Q: What does r2SCAN+rVV10 give for a 4-atom Mn cluster on bare Si(100), with buckled dimers (p(2×2)) (lowest form found, unreacted with the surface) (remark: this method missed its lab check; its magnetic state differs between methods; the flat form isn't level)?
A: The mean adsorption energy per atom relative to free atoms (positive = exothermic) is 3.17 eV.

Task: estimate the HSE06+D3(BJ)//r2SCAN+rVV10 result for a 6-atom Pd cluster on a free monolayer of MoS2, with one top S in 16 missing (lowest form found, unreacted with the surface) (remark: the same calculation in r2SCAN+rVV10 missed its lab check).
Answer: mean adsorption energy per atom relative to free atoms (positive = exothermic) 2.96 eV

Task: estimate the rev-vdW-DF2 result for a cluster of 6 Sn atoms on adsorbate-free Ge(100) in the p(2×2) buckled-dimer reconstruction (most stable configuration found, no reaction with the surface) (remark: the same calculation in r2SCAN+rVV10 missed its lab check; a larger cell may hold a lower, longer shape; rests on an intact structure that is metastable against reacting with the surface; the program warned about an electronic state; the flat form isn't level).
Answer: mean adsorption energy per atom relative to free atoms (positive = exothermic) 3.38 eV

Task: estimate the GGA-PBEsol result for Nb_3/m-HfO₂(1̄11) (clean surface) (most stable configuration found, no reaction with the surface) (remark: the same calculation in r2SCAN+rVV10 missed its lab check; the program warned about an electronic state).
Answer: mean adsorption energy per atom relative to free atoms (positive = exothermic) 5.37 eV

Q: What does GGA-PBEsol give for Nb_2 cluster adsorbed on Cu(100) (most stable configuration found, no reaction with the surface) (remark: the same calculation in r2SCAN+rVV10 missed its lab check; the program warned about an electronic state)?
A: The mean adsorption energy per atom relative to free atoms (positive = exothermic) is 5.76 eV.

Q: What does GGA-PBEsol give for a 3-atom Nb cluster on α-cristobalite SiO2(101) with 4.9 single silanols per nm² (lowest form found, unreacted with the surface) (remark: the same calculation in r2SCAN+rVV10 missed its lab check; may include a change of the surface itself; rests on an intact structure that is metastable against reacting with the surface; the program warned about an electronic state)?
A: The mean adsorption energy per atom relative to free atoms (positive = exothermic) is 4.15 eV.

Q: What does GGA-PBEsol give for a 3-atom Nb cluster on bare tetragonal W2N(001), of the β-Mo2N type (lowest form found, unreacted with the surface) (remark: the same calculation in r2SCAN+rVV10 missed its lab check; rests on an intact structure that is metastable against reacting with the surface; the program warned about an electronic state; the surface is metastable, as it has a lower form)?
A: The mean adsorption energy per atom relative to free atoms (positive = exothermic) is 6.88 eV.